## Fe substitutional at the W site of freestanding single-layer 2H-WS2
rev-vdW-DF2 results
lowest-energy charge state for a mid-gap Fermi level: 0.00 e

## Ru substitutional at the S site of freestanding single-layer 2H-MoS2
r2SCAN+rVV10 results
lowest-energy charge state for a mid-gap Fermi level: 0.00 e

## (CO)_Se in free-standing monolayer 2H-WSe2
dielectric-dependent range-separated hybrid r2SCAN results
lowest-energy charge state for a mid-gap Fermi level: 0.00 e
maximum stable charge state: 1 e
minimum stable charge state: -1 e

## Ti substitutional at the Te site of freestanding single-layer 2H-MoTe2
dielectric-dependent range-separated hybrid r2SCAN results
lowest-energy charge state for a mid-gap Fermi level: 0.00 e
maximum stable charge state: 1 e
minimum stable charge state: -1 e